First-principles data

| crystal | symmetry | case | functional | calculated smallest direct gap [eV] |
|---|---|---|---|---|
| IrNaTe₂ | P3̄m1 | - | HLE17 | 0.995 |
| OsYNaH₆ | F4̄3m | at 12 gigapascals | GLLB-SC | 5.137 |